Calculated properties

crystal	space group	method	result	measured
monoclinic Co4Al5Si	C2/m	PET-OMat-S (machine-learned potential)	isotropic shear modulus μ (Hill approximation) 79.57 GPa; polycrystalline Young's modulus (Hill) 201.8 GPa; Poisson's ratio (Hill) 0.268; longitudinal sound velocity vl (polycrystalline) 7.105 km s⁻¹; speed of sound (shear waves, polycrystal) 4.000 km s⁻¹; Debye temperature (elastic) 559.0 K	-
hexagonal Ru3Ge	P63/mmc	DFT (PBEsol)	isotropic shear modulus μ (Hill approximation) 23.27 GPa; polycrystalline Young's modulus (Hill) 67.94 GPa; elastic stiffness constant C11 316.0 GPa; elastic stiffness constant C12 290.9 GPa; elastic stiffness constant C13 209.3 GPa; elastic stiffness constant C33 469.6 GPa	-
Co5Pt3Pd2	P4/mmm	PET-OMat-S (machine-learned potential)	isotropic shear modulus μ (Hill approximation) 90.91 GPa; polycrystalline Young's modulus (Hill) 227.3 GPa; elastic stiffness constant C11 326.7 GPa; elastic stiffness constant C12 46.00 GPa; elastic stiffness constant C13 102.5 GPa; elastic stiffness constant C33 217.6 GPa	-
Ta6Nb5	C2/m	PET-OMAD-S (machine-learned potential)	isotropic shear modulus μ (Hill approximation) 21.58 GPa; polycrystalline Young's modulus (Hill) 61.97 GPa; Poisson's ratio (Hill) 0.436; longitudinal sound velocity vl (polycrystalline) 3.788 km s⁻¹; speed of sound (shear waves, polycrystal) 1.275 km s⁻¹; Debye temperature (elastic) 165.9 K	-
cubic calcium metagermanate perovskite	-	rigid-ion Morse (force field)	isotropic shear modulus μ (Hill approximation) 124.6 GPa; polycrystalline Young's modulus (Hill) 313.3 GPa; elastic stiffness constant C11 334.4 GPa; elastic stiffness constant C12 155.6 GPa; elastic stiffness constant C44 155.6 GPa; Poisson's ratio (Hill) 0.257	CaGeO3 (perovskite, Pnma): shear modulus 109 GPa (isotropic aggregate)
monoclinic In2Ga2SSe3	Pm	rev-vdW-DF2	isotropic shear modulus μ (Hill approximation) 16.05 GPa; polycrystalline Young's modulus (Hill) 40.28 GPa; Poisson's ratio (Hill) 0.255	-
tetragonal RbHI2	I4/mcm	vdW-DF-cx	isotropic shear modulus μ (Hill approximation) 5.03 GPa; polycrystalline Young's modulus (Hill) 13.01 GPa; elastic stiffness constant C11 21.08 GPa; elastic stiffness constant C12 10.49 GPa; elastic stiffness constant C13 6.21 GPa; elastic stiffness constant C33 12.13 GPa	-
rhombohedral LiMnCl3	R-3	DFT (LDA)	isotropic shear modulus μ (Hill approximation) 17.75 GPa; polycrystalline Young's modulus (Hill) 46.61 GPa; elastic stiffness constant C11 66.79 GPa; elastic stiffness constant C12 30.95 GPa; elastic stiffness constant C13 28.22 GPa; elastic stiffness constant C33 65.17 GPa	-
hexagonal MgScGa	P63/mmc	MACE-MPA-0 (machine-learned potential)	isotropic shear modulus μ (Hill approximation) 34.05 GPa; polycrystalline Young's modulus (Hill) 86.70 GPa; elastic stiffness constant C11 116.3 GPa; elastic stiffness constant C12 59.06 GPa; elastic stiffness constant C13 19.72 GPa; elastic stiffness constant C33 144.1 GPa	-
monoclinic Zr2Te3Se	Cm	MACE-MPA-0 (machine-learned potential)	isotropic shear modulus μ (Hill approximation) 27.70 GPa; polycrystalline Young's modulus (Hill) 68.83 GPa; highest zone-center phonon frequency of the computed cell 175.1 cm⁻¹; ZrTe2–ZrSe2 mixing energy (C2/m endmembers as reference) 5.674 meV per atom; Poisson's ratio (Hill) 0.242; longitudinal sound velocity vl (polycrystalline) 3.417 km s⁻¹	-
GaAl3N2P2	Cm	DFT (PBEsol)	isotropic shear modulus μ (Hill approximation) 58.73 GPa; polycrystalline Young's modulus (Hill) 151.0 GPa; Poisson's ratio (Hill) 0.286; empirically estimated Vickers hardness 8.868 GPa; longitudinal sound velocity vl (polycrystalline) 7.665 km s⁻¹; speed of sound (shear waves, polycrystal) 4.197 km s⁻¹	-
orthorhombic MnFe3Co	Imm2	MEAM (force field)	isotropic shear modulus μ (Hill approximation) 51.82 GPa; polycrystalline Young's modulus (Hill) 141.7 GPa; Poisson's ratio (Hill) 0.367; longitudinal sound velocity vl (polycrystalline) 5.558 km s⁻¹; speed of sound (shear waves, polycrystal) 2.546 km s⁻¹; Debye temperature (elastic) 376.4 K	-
orthorhombic Rb2PdCl3I	Amm2	hybrid DFT (HSE06)	isotropic shear modulus μ (Hill approximation) 6.08 GPa; polycrystalline Young's modulus (Hill) 15.26 GPa; Poisson's ratio (Hill) 0.256; longitudinal sound velocity vl (polycrystalline) 2.356 km s⁻¹; speed of sound (shear waves, polycrystal) 1.350 km s⁻¹; Debye temperature (elastic) 134.8 K	-
orthorhombic K2PtSb2	Cmcm	DFT (PBEsol)	isotropic shear modulus μ (Hill approximation) 9.26 GPa; polycrystalline Young's modulus (Hill) 23.95 GPa; Poisson's ratio (Hill) 0.294; longitudinal sound velocity vl (polycrystalline) 2.425 km s⁻¹; speed of sound (shear waves, polycrystal) 1.311 km s⁻¹; Debye temperature (elastic) 137.4 K	-
tetragonal Rh2AgZn3	P4/mmm	SevenNet-0 (machine-learned potential)	isotropic shear modulus μ (Hill approximation) 23.91 GPa; polycrystalline Young's modulus (Hill) 66.94 GPa; elastic stiffness constant C11 129.5 GPa; elastic stiffness constant C12 106.9 GPa; elastic stiffness constant C13 103.3 GPa; elastic stiffness constant C33 121.7 GPa	-
Sc4Pd4SnPb	P4/m	PET-OMat-S (machine-learned potential)	isotropic shear modulus μ (Hill approximation) 37.47 GPa; polycrystalline Young's modulus (Hill) 99.15 GPa; highest zone-center phonon frequency of the computed cell 229.8 cm⁻¹; Sc2Pd2Sn–Sc2Pd2Pb mixing energy (P4/mbm endmembers as reference) -2.217 meV per atom; Poisson's ratio (Hill) 0.323; longitudinal sound velocity vl (polycrystalline) 4.269 km s⁻¹	-
cubic KAg3ZrS4	P-43m	MACE-MPA-0+D3(BJ) (machine-learned potential)	isotropic shear modulus μ (Hill approximation) 4.84 GPa; polycrystalline Young's modulus (Hill) 13.93 GPa; elastic stiffness constant C11 58.46 GPa; elastic stiffness constant C12 27.41 GPa; elastic stiffness constant C44 1.61 GPa; highest zone-center phonon frequency of the computed cell 377.6 cm⁻¹	-
rhombohedral Cs4BeAsP	R3m	hybrid DFT (HSE06)	isotropic shear modulus μ (Hill approximation) 6.31 GPa; polycrystalline Young's modulus (Hill) 16.44 GPa; Cs4BeP2–Cs4BeAs2 mixing energy (R-3m endmembers as reference) 0.323 meV per atom; Poisson's ratio (Hill) 0.303; longitudinal sound velocity vl (polycrystalline) 2.481 km s⁻¹; speed of sound (shear waves, polycrystal) 1.319 km s⁻¹	-
tetragonal HfMoN	P4/nmm	MACE-MPA-0 (machine-learned potential)	isotropic shear modulus μ (Hill approximation) 129.2 GPa; polycrystalline Young's modulus (Hill) 339.0 GPa; elastic stiffness constant C11 476.9 GPa; elastic stiffness constant C12 192.8 GPa; elastic stiffness constant C13 209.0 GPa; elastic stiffness constant C33 530.2 GPa	-
monoclinic Mo2Sb3	C2/m	MACE-MPA-0 (machine-learned potential)	isotropic shear modulus μ (Hill approximation) 64.47 GPa; polycrystalline Young's modulus (Hill) 165.9 GPa; Poisson's ratio (Hill) 0.287; longitudinal sound velocity vl (polycrystalline) 4.952 km s⁻¹; speed of sound (shear waves, polycrystal) 2.707 km s⁻¹; Debye temperature (elastic) 325.6 K	-
Zr4ZnGaC2	P-6m2	SevenNet-l3i5 (machine-learned potential)	isotropic shear modulus μ (Hill approximation) 60.57 GPa; polycrystalline Young's modulus (Hill) 155.7 GPa; elastic stiffness constant C11 199.7 GPa; elastic stiffness constant C12 83.78 GPa; elastic stiffness constant C13 88.22 GPa; elastic stiffness constant C33 168.0 GPa	-
YNiGeSi	Cmcm	PET-OMat-S (machine-learned potential)	isotropic shear modulus μ (Hill approximation) 53.73 GPa; polycrystalline Young's modulus (Hill) 138.2 GPa; Poisson's ratio (Hill) 0.286; longitudinal sound velocity vl (polycrystalline) 5.439 km s⁻¹; speed of sound (shear waves, polycrystal) 2.976 km s⁻¹; Debye temperature (elastic) 384.3 K	-
ZrMo3Hf2Ta2C4N4	C2/m	PET-MAD-S 1.6 (machine-learned potential)	isotropic shear modulus μ (Hill approximation) 129.2 GPa; polycrystalline Young's modulus (Hill) 332.3 GPa; highest zone-center phonon frequency of the computed cell 672.9 cm⁻¹; Poisson's ratio (Hill) 0.286; longitudinal sound velocity vl (polycrystalline) 6.198 km s⁻¹; speed of sound (shear waves, polycrystal) 3.394 km s⁻¹	-
Na2BaSrB2O6	Cm	SevenNet-l3i5 (machine-learned potential)	isotropic shear modulus μ (Hill approximation) 28.57 GPa; polycrystalline Young's modulus (Hill) 74.94 GPa; highest zone-center phonon frequency of the computed cell 1189 cm⁻¹; NaBaBO3–NaSrBO3 mixing energy (C2/m endmembers as reference) 4.783 meV per atom; Poisson's ratio (Hill) 0.311; longitudinal sound velocity vl (polycrystalline) 5.104 km s⁻¹	-
orthorhombic MgPt4Ni2Pd2	Imm2	EAM (force field)	isotropic shear modulus μ (Hill approximation) 57.16 GPa; polycrystalline Young's modulus (Hill) 156.5 GPa; highest zone-center phonon frequency of the computed cell 389.3 cm⁻¹; MgPt4Pd4–MgPt4Ni4 mixing energy (I4/mmm endmembers as reference) 10.76 meV per atom; Poisson's ratio (Hill) 0.369; longitudinal sound velocity vl (polycrystalline) 4.363 km s⁻¹	-
orthorhombic CoRh3Cu4Al8	Imm2	PET-OMat-S (machine-learned potential)	isotropic shear modulus μ (Hill approximation) 79.49 GPa; polycrystalline Young's modulus (Hill) 202.3 GPa; highest zone-center phonon frequency of the computed cell 493.7 cm⁻¹; RhCuAl2–CoCuAl2 mixing energy (Cmme endmembers as reference) 3.207 meV per atom; Poisson's ratio (Hill) 0.273; longitudinal sound velocity vl (polycrystalline) 6.236 km s⁻¹	-
triclinic Cd4ZnSe4S	P1	Stillinger-Weber (force field)	isotropic shear modulus μ (Hill approximation) 32.70 GPa; polycrystalline Young's modulus (Hill) 82.60 GPa; highest zone-center phonon frequency of the computed cell 401.9 cm⁻¹; Cd4ZnS5–Cd4ZnSe5 mixing energy (I-4 endmembers as reference) 1.904 meV per atom; Poisson's ratio (Hill) 0.263; longitudinal sound velocity vl (polycrystalline) 4.299 km s⁻¹	-
tetragonal Mg4CuZn	I422	PET-MAD-S 1.6 (machine-learned potential)	isotropic shear modulus μ (Hill approximation) 25.16 GPa; polycrystalline Young's modulus (Hill) 65.11 GPa; elastic stiffness constant C11 69.69 GPa; elastic stiffness constant C12 52.27 GPa; elastic stiffness constant C13 34.27 GPa; elastic stiffness constant C33 93.23 GPa	-
tetragonal Rb2TeCl4I2	I4/m	PET-MAD-S 1.6 (machine-learned potential)	isotropic shear modulus μ (Hill approximation) 4.28 GPa; polycrystalline Young's modulus (Hill) 11.16 GPa; elastic stiffness constant C11 16.76 GPa; elastic stiffness constant C12 3.25 GPa; elastic stiffness constant C13 7.56 GPa; elastic stiffness constant C33 15.06 GPa	-
SrCa5Pt3Li3	Cm	PET-OMat-S (machine-learned potential)	isotropic shear modulus μ (Hill approximation) 13.41 GPa; polycrystalline Young's modulus (Hill) 33.93 GPa; highest zone-center phonon frequency of the computed cell 436.7 cm⁻¹; Sr2PtLi–Ca2PtLi mixing energy (R3m endmembers as reference) 1.672 meV per atom; Poisson's ratio (Hill) 0.265; longitudinal sound velocity vl (polycrystalline) 3.109 km s⁻¹	-
monoclinic Be2Zn2TeS3	Cm	PET-OMat-S (machine-learned potential)	isotropic shear modulus μ (Hill approximation) 35.43 GPa; polycrystalline Young's modulus (Hill) 89.96 GPa; highest zone-center phonon frequency of the computed cell 515.2 cm⁻¹; BeZnTe2–BeZnS2 mixing energy (R3m endmembers as reference) 103.7 meV per atom; Poisson's ratio (Hill) 0.270; longitudinal sound velocity vl (polycrystalline) 5.303 km s⁻¹	-
cubic CoSiGe	F-43m	PET-OMat-S (machine-learned potential)	isotropic shear modulus μ (Hill approximation) 54.01 GPa; polycrystalline Young's modulus (Hill) 144.4 GPa; CoSi2–CoGe2 mixing energy (Fm-3m endmembers as reference) 35.64 meV per atom; Poisson's ratio (Hill) 0.336; longitudinal sound velocity vl (polycrystalline) 5.885 km s⁻¹; speed of sound (shear waves, polycrystal) 2.922 km s⁻¹	-